First-principles data

RPBE//rev-vdW-DF2 predicts that the reaction Mo(CH2CHCH2)Cp(CO)2* → Mo(CH2CHCH2)(CO)2* + (Cp)* on Mo(110) precovered with 11.4 O per nm² (1.75 nm² cell) (remark: the layer rearranges into a higher form than its reference, and a lower one may exist; the layer has a lower arrangement that the search missed; a lower path may have been missed; only an estimate, as no saddle converged; DFT didn't follow the whole path; the reactant is unbound in this method, so this means little) has an activation barrier from the adsorbed reactant of 2.85 eV.